With r2SCAN+rVV10, we obtain for BaNpRbS<sub>4</sub> [I4mm] an electron effective mass in the ab plane of 4.5 m_0 and a m<sub>e</sub>* along c of 43 m_0.
With DFT (r2SCAN), we obtain for In<sub>6</sub>Pt<sub>5</sub>Sr<sub>3</sub> [Pmmn] an average Sr Bader charge of 1.38 e, an average Pt Bader charge of -1.31 e and an average In Bader charge of 0.40 e.
With DFT (r2SCAN), we obtain for FeSiTa [Cmcm] a zz component of the Ta electric-field-gradient tensor in its principal axis system of 10.9 ×10²¹ V/m², a tantalum electric field gradient (EFG) asymmetry parameter of 0.25, a magnitude of C<sub>Q</sub>(Ta) of 833 MHz, a highest NQR transition frequency for Ta of 177 MHz, a zz component of the Fe electric-field-gradient tensor in its principal axis system of 1.29 ×10²¹ V/m² and an iron electric field gradient (EFG) asymmetry parameter of 0.99.
With DFT (r2SCAN), we obtain for CsH<sub>4</sub>N<sub>2</sub>O<sub>2</sub>P [P4<sub>3</sub>2<sub>1</sub>2] a formation energy per atom of -1.2 eV per atom.